With r²SCAN+rVV10, we obtain for GeTe(11-20) (R3m) covered by NbAs(001) (I41md) (remark: this method failed a lab check: work of separation) a separation work of 1.01 J m-2. Calculations on CuPd(110) on top of α-cristobalite-type SiO2(111) with r²SCAN+rVV10 (remark: this method failed a lab check: a work of adhesion's change between two substrates) yield an ideal work of separation (W_sep) of 0.32 J m-2, a work of adhesion (capped at twice the metal surface energy) of 0.32 J m-2 and a contact angle (CA) of 147 °. Calculations on MgGeP2(101) (I-42d) covered by AgGaS2(101) (I-42d), coincidence cell 2 with r²SCAN+rVV10 yield a separation work of 0.96 J m-2 and an interface dipole energy of 0.77 eV. With r²SCAN+rVV10, we obtain for Zr5Al3C(0001) (P63/mcm) covered by Pt3Te4(0001) (R-3m) a separation work of 1.78 J m-2 and a contact potential difference Φ(Pt3Te4) − Φ(Zr5Al3C) of 1.62 eV. Calculations on SiO2(001) (I-42d) covered by CdAs2O6(10-12) (P-31m) with r²SCAN+rVV10 yield a separation work of 0.85 J m-2 and an interface dipole potential of -0.12 eV. With r²SCAN+rVV10, we obtain for Mo(110) on top of rutile-type TiO2(110) (remark: this method failed a lab check: a work of adhesion's change between two substrates) an ideal work of separation (W_sep) of 2.00 J m-2, a work of adhesion (capped at twice the metal surface energy) of 2.00 J m-2 and a contact angle (CA) of 114 °. Calculations on Sr2Ge(001) (Pnma) covered by Ni3Sn4(100) (C2/m) with r²SCAN+rVV10 (remark: this method failed a lab check: work of separation) yield a separation work of 1.35 J m-2. Calculations on Si(111) (Fd-3m) covered by Ag3PS4(010) (Pmn21) with r²SCAN+rVV10 yield a separation work of 1.29 J m-2 and an interface dipole potential of 0.59 eV.